IrCu6 [No. 166] | r2SCAN | density 11.27 g cm⁻³ | mean nearest-neighbor separation 2.526 angstrom | unit cell dimension a 2.597 angstrom | c lattice constant 43.41 angstrom | mean bond length between the Cu site and its 12 nearest neighbours 2.568 angstrom
Hg2Sn2AsSb3 [Cm] | HSE06 (remark: doubtful: it includes the strain energy of another functional's geometry) | ΔE vs. C2 order 36.54 meV per atom
V2CSb [No. 194], in the unit cell of Ti2CSb | HISS | theoretical electronic band gap 0.00 eV
ordered Hf0.5Ti0.5Se2 [No. 5] | BEEF-vdW (remark: doubtful: it includes the strain energy of another functional's geometry) | ΔE vs. C2/m order -0.938 meV per atom
Fe3Pt12Al [No. 123] | optB88-vdW (remark: not the ground state) | D(E) averaged from about 0.4 eV below to about 0.4 eV above E_F 1.010 states/eV per atom | spin polarisation of the electronic states near the Fermi level -31.80 % | max. atomic spin moment m_s 3.141 Bohr magnetons
LaHfPO6 [No. 149] | MACE-MPA-0 (machine-learned potential) (remark: without LO-TO splitting) | highest Γ-point phonon frequency 690 cm-1
Ba6Pd5O15 [R32] | PET-OMat-S (machine-learned potential) | mean atomic volume 16.0 Å^3/atom
FeCoAl [I4mm] | SevenNet-0 (machine-learned potential) (remark: doubtful: it relaxed to a cell whose proportions differ from the given one's by over 8%) | K_0 176 GPa
W3VCrN5 [R3m], at 1.5 GPa | PBEsol (remark: not the ground state) | D(E) averaged from about 0.2 eV below to about 0.2 eV above E_F 0.616 states/eV per atom | spin polarisation of the electronic states near the Fermi level 13.60 % | max. atomic spin moment m_s 2.362 Bohr magnetons
CdSnCl6 [No. 148] | PBEsol | enthalpy of formation -0.99 eV atom⁻¹
HgSe [No. 154] | TASK | hole effective mass (harmonic mean over directions) 1.461 m_e [experimental value: HgSe (zinc blende, F-43m): hole mass 0.78 m_e]
La2CdZnSb2O2 [No. 115] | MACE-MPA-0 (machine-learned potential) | K_0 65 GPa
Sc3Rh2Pt [No. 123], -2% (001) biaxial strain | HSE06 (remark: doubtful: the k-mesh, or the interpolation on it, may be too coarse) | D(E) averaged from about 0.2 eV below to about 0.2 eV above E_F 0.375 states/eV per atom | strain energy 13.09 meV per atom | average in-plane normal stress (+ tensile, − compressive) -6.127 GPa
Na2Zn2AsP [No. 115] | HSE06 | theoretical smallest valence-to-conduction band gap at the same k-point 1.011 eV
TaPd2In [No. 123] | HSE06 | mean atomic volume 17.3 Å^3/atom
Cr7Pb [No. 139] | SOGGA (remark: doubtful) | D(E) averaged from about 0.2 eV below to about 0.2 eV above E_F 0.462 states/eV per atom | spin polarisation of the electronic states near the Fermi level -57.17 % | max. atomic spin moment m_s 1.926 Bohr magnetons
La2Rh3Al [No. 166] | PBEsol+SOC | D(E) averaged from about 0.2 eV below to about 0.2 eV above E_F 0.398 states/eV per atom
AgCu2O4 [No. 74], -1.5% (010) biaxial strain | r2SCAN | mean atomic volume 12.4 Å^3/atom
Nb4W5 [No. 139], under uniaxial strain of +1.2% in the [110] direction | PBEsol | mean atomic volume 16.4 Å^3/atom
MnSnSb2O8 [No. 65] | HSE06 (remark: not the ground state) | magnetic moment 0.42 μB per atom
MnIrCoSn [No. 216] | LDA | D(E) averaged from about 0.2 eV below to about 0.2 eV above E_F 0.299 states/eV per atom | mean carrier speed at the Fermi energy 5.577 10⁵ m/s | spin polarisation of the electronic states near the Fermi level 74.44 % | max. atomic spin moment m_s 3.462 Bohr magnetons
Cu2MnGaSe4 [I-42m] | PBEsol | magnetic moment 0.50 μB per atom
Al2Zr2TeSe [P4mm], +1% biaxial strain in the (110) plane | PET-OMat-S (machine-learned potential) | mean atomic volume 22.3 Å^3/atom
Mn4FeRu3Ni4Sn4 [P-43m] | HSE06 | mean atomic volume 14.5 Å^3/atom
cubic WC, in the unit cell of TaC | PBEsol (remark: doubtful) | mean carrier speed at the Fermi energy 6.914 10⁵ m/s
MoCr2AlC2 [No. 194] | r2SCAN | enthalpy of formation -0.12 eV atom⁻¹
Ti4PtS10 [No. 12], +3% (001) biaxial strain | r2SCAN+rVV10 | theoretical smallest valence-to-conduction band gap at the same k-point 0.508 eV
RbK4AgAs2 [No. 166] | HSE06 | mean atomic volume 33.5 Å^3/atom
cinnabar-type CdTe, under +1.5% shear between [11-20] and [1-100] | LDA | strain energy -5.703 meV per atom | σ_shear 0.270 GPa
Al7As4Sb3 [No. 146], under uniaxial strain of +0.8% in the [0001] direction | mTASK | hole effective mass (harmonic mean over directions) 0.298 m_e
Nb2Ru3IrCo2 [Pmm2] | r2SCAN | unit cell dimension a 3.798 angstrom | cell length b 3.841 angstrom | c lattice constant 7.522 angstrom | density 12.09 g cm⁻³ | mean nearest-neighbor separation 2.637 angstrom | distance from iridium to the closest atom in its first coordination shell 2.658 angstrom
CeCuCd [P-62m] | r2SCAN | D(E) averaged from about 0.2 eV below to about 0.2 eV above E_F 1.860 states/eV per atom | spin polarisation of the electronic states near the Fermi level 56.16 % | max. atomic spin moment m_s 0.820 Bohr magnetons